Computed values

- TiNiGe₂ in Pmn2₁: PBEsol volume per atom 14.3 Å^3/atom
- MgZn₅O₆ in P31m: PBEsol volume per atom 11.8 Å^3/atom
- HfSnSe₂S₂ in Cm: MACE-MPA-0+D3(BJ) (machine-learned potential) volume per atom 23.4 Å^3/atom
- YInAsBr3 in Pmmm: PBEsol volume per atom 30.2 Å^3/atom
- Ba₄Zn₂Bi₃Sb in Cm: PET-OMAD-S (machine-learned potential) volume per atom 36.1 Å^3/atom
- CdSnAs2 in R-3m: PBEsol volume per atom 22.3 Å^3/atom
- GeSi₉ in Cm: PBEsol volume per atom 20.3 Å^3/atom
- TiVMnCo in P4mm: PET-OMat-S (machine-learned potential) volume per atom 12.5 Å^3/atom
- Ga2BSbP2 in P1: PET-MAD-S 1.6 (machine-learned potential) volume per atom 19.1 Å^3/atom
- MgSn₅O₆ in Cm: PBE+D3(BJ) volume per atom 17.3 Å^3/atom
- In₂Ga₂P₃As in Amm2: WC volume per atom 23.5 Å^3/atom
- Nb₇W in Im-3m: PBEsol volume per atom 17.2 Å^3/atom
- AlIn₂GaTe₄ in I222: PET-OMAD-S (machine-learned potential) volume per atom 28.3 Å^3/atom
- MgTe₃ in P-42₁m: PBEsol volume per atom 32.8 Å^3/atom
- HfZr₃N₄ in Cmmm: PET-MAD-S 1.6 (machine-learned potential) volume per atom 12.0 Å^3/atom
- NaLi₃Cr₂O₈ in C2/m: PET-OMAD-S (machine-learned potential) volume per atom 11.5 Å^3/atom